DFT results

| Formula | System | Functional | Remark | Result |
|---|---|---|---|---|
| tetragonal (P42/nmc) Hf0.5Zr0.5O2 with Y on 6.25% of the cation sites and W on 3.12% of the cation sites | stress-free, one quasi-random Zr15Hf14Y2WO64 cell | r2SCAN | not checked against measurements | mean optical permittivity 4.89 |
| amorphous In-Zn mixed oxide with a molar In-to-Zn ratio of 1:1 | H atom (neighbours Zn at 1.77 Å (which has 3 O), In at 2.00 Å (5 O); nearest O at 2.85 and 2.88 Å) at an O vacancy holding one H (charge +1; as H on metal; the missing O was bonded to 1 In and 3 Zn; nearest metals Zn at 2.0 Å, In at 2.2 Å, Zn at 2.3 Å, In at 3.0 Å and Zn at 3.1 Å) | LAK on r2SCAN geometries | such values missed their lab check, which had only other elements; a learned potential made the glass; includes a lasting rearrangement of the glass | quadrupole coupling C_Q of ²H 0.039 MHz; field-gradient asymmetry η 0.47 |